DFT results

gallium mononitride, Ca at the Ga position adjacent to Mn at the Ga position, charge state -1, S = 2, approximately Cs symmetry by PBEsol on HSE06 geometries → combined contribution of all calcium atoms to the net spin magnetisation 0.01 electrons, combined contribution of all gallium atoms to the net spin magnetisation 0.16 electrons, combined contribution of all manganese atoms to the net spin magnetisation 3.50 electrons, combined contribution of all nitrogen atoms to the net spin magnetisation 0.33 electrons